gaseous GaF3(thf), name: trifluoro(tetrahydrofuran)gallium | G0W0@ωB97X-D3(BJ)//ωB97X-D3(BJ) (remark: not checked against measurements) | binding energy of occupied level 14 (counted from the highest, with levels of like energy grouped): 21.1 eV | binding energy of occupied level 15 (counted from the highest, with levels of like energy grouped): 21.2 eV | binding energy of occupied level 16 (counted from the highest, with levels of like energy grouped): 25.3 eV | binding energy of occupied level 17 (counted from the highest, with levels of like energy grouped): 26.8 eV | binding energy of occupied level 18 (counted from the highest, with levels of like energy grouped): 26.8 eV | binding energy of occupied level 19 (counted from the highest, with levels of like energy grouped): 27.1 eV
gaseous GaCl2(SMe), name: dichloro(methanethiolato)gallium | G0W0@ωB97X-D3(BJ)//ωB97X-D3(BJ) (remark: not checked against measurements) | binding energy of occupied level 14 (counted from the highest, with levels of like energy grouped): 27.7 eV | binding energy of occupied level 15 (counted from the highest, with levels of like energy grouped): 27.7 eV
gaseous Sn(hmds)(OH), name: (bis(trimethylsilyl)amido)(hydroxo)tin | G0W0@ωB97X-D3(BJ)//ωB97X-D3(BJ) (remark: not checked against measurements) | binding energy of occupied level 14 (counted from the highest, with levels of like energy grouped): 16.1 eV | binding energy of occupied level 15 (counted from the highest, with levels of like energy grouped): 16.6 eV | binding energy of occupied level 16 (counted from the highest, with levels of like energy grouped): 21.7 eV | binding energy of occupied level 17 (counted from the highest, with levels of like energy grouped): 22.2 eV | binding energy of occupied level 18 (counted from the highest, with levels of like energy grouped): 22.7 eV | binding energy of occupied level 19 (counted from the highest, with levels of like energy grouped): 24.6 eV
gaseous Si(OEt)2, name: diethoxosilicon | G0W0@ωB97X-D3(BJ)//ωB97X-D3(BJ) (remark: not checked against measurements) | binding energy of occupied level 14 (counted from the highest, with levels of like energy grouped): 20.7 eV | binding energy of occupied level 15 (counted from the highest, with levels of like energy grouped): 24.3 eV | binding energy of occupied level 16 (counted from the highest, with levels of like energy grouped): 30.7 eV | binding energy of occupied level 17 (counted from the highest, with levels of like energy grouped): 31.4 eV
gaseous ZnCl2(thf), name: dichloro(tetrahydrofuran)zinc | G0W0@ωB97X-D3(BJ)//ωB97X-D3(BJ) (remark: not checked against measurements) | binding energy of occupied level 14 (counted from the highest, with levels of like energy grouped): 17.6 eV | binding energy of occupied level 15 (counted from the highest, with levels of like energy grouped): 17.9 eV | binding energy of occupied level 16 (counted from the highest, with levels of like energy grouped): 18.5 eV | binding energy of occupied level 17 (counted from the highest, with levels of like energy grouped): 20.6 eV | binding energy of occupied level 18 (counted from the highest, with levels of like energy grouped): 21.2 eV | binding energy of occupied level 19 (counted from the highest, with levels of like energy grouped): 24.0 eV
gaseous InMe2(acac), name: (acetylacetonato)dimethylindium | G0W0@ωB97X-D3(BJ)//ωB97X-D3(BJ) (remark: not checked against measurements) | binding energy of occupied level 14 (counted from the highest, with levels of like energy grouped): 16.1 eV | binding energy of occupied level 15 (counted from the highest, with levels of like energy grouped): 16.2 eV | binding energy of occupied level 16 (counted from the highest, with levels of like energy grouped): 17.8 eV | binding energy of occupied level 17 (counted from the highest, with levels of like energy grouped): 19.3 eV | binding energy of occupied level 18 (counted from the highest, with levels of like energy grouped): 21.3 eV | binding energy of occupied level 19 (counted from the highest, with levels of like energy grouped): 21.3 eV
gaseous Si(allyl)Cl3, name: (allyl)trichlorosilane | G0W0@ωB97X-D3(BJ)//ωB97X-D3(BJ) (remark: not checked against measurements) | binding energy of occupied level 14 (counted from the highest, with levels of like energy grouped): 22.7 eV | binding energy of occupied level 15 (counted from the highest, with levels of like energy grouped): 25.4 eV | binding energy of occupied level 16 (counted from the highest, with levels of like energy grouped): 25.4 eV | binding energy of occupied level 17 (counted from the highest, with levels of like energy grouped): 26.5 eV